[r2SCAN+rVV10] Fm-3m ZrN(100) on Fm-3m LiF(100) (remark: this method failed a lab check: work of separation): interfacial work of separation = 0.422 J/m²
[r2SCAN+rVV10] RuO2 (110) [P4_2/mnm] on a ZrSiO4 (100) [I4_1/amd] substrate (remark: this method failed a lab check: work of separation): interfacial work of separation = 0.856 J/m²
[r2SCAN+rVV10] NaF (100) [Fm-3m] on an AgScO2 (01-12) [R-3m] substrate: interfacial work of separation = 0.899 J/m², closest atomic contact across the interface = 2.20 Å, potential step due to the interface dipole = -1.85 eV
[r2SCAN+rVV10] Fm-3m TiC(100) on R32 Ni3Se2(10-11): interfacial work of separation = 1.37 J/m², closest atomic contact across the interface = 1.94 Å, ΔΦ (TiC relative to Ni3Se2) = -0.0346 eV
[r2SCAN+rVV10] ScN (100) [Fm-3m] on a HfZrO4 (001) [P-1] [baddeleyite (001)] substrate, lattice match 2: interfacial work of separation = 1.72 J/m², closest atomic contact across the interface = 2.02 Å, potential step due to the interface dipole = -1.74 eV
[r2SCAN+rVV10] LaZn (110) [Pm-3m] on a ZnS (110) [F-43m] substrate (remark: this method failed a lab check: work of separation): interfacial work of separation = 1.76 J/m²
[r2SCAN+rVV10] AlSb (110) [F-43m] on a Ta2O5 (100) [C2/c] substrate: interfacial work of separation = 0.575 J/m², closest atomic contact across the interface = 1.81 Å, potential step due to the interface dipole = 0.219 eV
[r2SCAN+rVV10] CdS (10-10) [P6_3mc] on a SnSe (010) [Cmcm] substrate: interfacial work of separation = 0.418 J/m², closest atomic contact across the interface = 2.83 Å, potential step due to the interface dipole = 0.622 eV